At the DFT-PBE level, ordered W₀.₅Mo₀.₅Ru₃ (#187) shows a density of states within about 0.2 eV of the Fermi level of 1.045 states/eV per atom, a shear modulus (Hill average) of 169.4 GPa, a Young's modulus (Hill average) of 428.8 GPa, an elastic constant C11 of 516.0 GPa, an elastic constant C12 of 198.9 GPa and an elastic constant C13 of 181.6 GPa.
At the DFT (LDA) level, VMoGe₄ (#26) shows an energy of formation of -0.20 eV per atom.
At the PET-OMAD-S (machine-learned potential) level, Sb2Ga2N3As (Cm) shows a lowest optical phonon at the zone centre (negative if imaginary) of 60.79 cm⁻¹.
According to DFT-PBE, InAlAsBi (#25) has a lowest optical phonon at the zone centre (negative if imaginary) of 42.46 cm⁻¹.
At the PET-OMat-S (machine-learned potential) level, Mn₂PtNiSb₂ (#189) (remark: without LO-TO splitting) shows a top optical phonon of 228 cm⁻¹.
According to MACE-MPA-0 (machine-learned potential), HfTi3Nb2N6 (P3m1) has a lowest optical phonon at the zone centre (negative if imaginary) of 73.82 cm⁻¹.
At the WC level, Sr₂BiTaO₆ (#38) (remark: doubtful: it includes the strain energy of another functional's geometry) shows an energy of formation of -2.49 eV per atom.
At the PET-MAD-S 1.6 (machine-learned potential) level, a two-dimensional crystal of MoO₃ (molybdenum(VI) oxide) (+1% biaxial strain in its plane) shows an energy relative to the unstrained cell of 1.614 meV/atom and a mean in-plane stress, positive in tension of 1.392 N/m.